| Formula | Case | Functional | Remark | Result |
|---|---|---|---|---|
| non-crystalline GeS2 | reaction S-S + NH3 → S-NH2 + H-S of one molecule with one S-S bond, bond length 2.02 Å at one typical site, S under attack bonded to 1 S and 1 Ge, leaving S to 1 S and 1 Ge, inclined 105° to the bond | PBE0-D3(BJ) on r2SCAN+rVV10 geometries | a learned potential made the glass; the highest of 2 saddles | computed zone-center band gap of the transition-state supercell 2.87 eV |
| non-crystalline HfAl2O5 | reaction Hf-O + NH3 → Hf-NH2 + H-O of one molecule with one Hf-O bond, single representative site, r(Hf–O) = 2.12 Å, 6 O on the attacked Hf, 2 Al + 1 Hf on the leaving O, angles to the bond 117°/132° | PBE0-D3(BJ) on r2SCAN+rVV10 geometries | a learned potential made the glass; the attacked bond doesn't fully break | computed zone-center band gap of the transition-state supercell 6.35 eV; computed Γ–Γ gap of the periodic cell in the product configuration 6.51 eV |
| non-crystalline GeSe2 | reaction Ge-Se + HF → Ge-F + H-Se of one molecule with one Ge-Se bond, scission of a representative 2.41 Å bond, with 4 Se around the attacked germanium and 2 Ge subtending 103° at the leaving selenium | PBE0-D3(BJ) on r2SCAN+rVV10 geometries | a learned potential made the glass | computed supercell bandgap at the Γ point prior to insertion of the molecule 2.59 eV; computed reactant-state energy gap of the cell at the Gamma point (molecule alongside) 2.58 eV; computed Γ–Γ gap of the periodic cell in the product configuration 2.56 eV |
| non-crystalline La2Si2O7 | reaction Si-O + H2 → Si-H + H-O of one molecule with one Si-O bond, local environment of one typical 1.63 Å bond: 4 O around the attacked Si, 1 Si and 2 La around the leaving O, whose remaining bonds make 103° and 134° with that bond | PBE0-D3(BJ) on r2SCAN+rVV10 geometries | a learned potential made the glass; the highest of 2 saddles | computed zone-center band gap of the transition-state supercell 5.42 eV |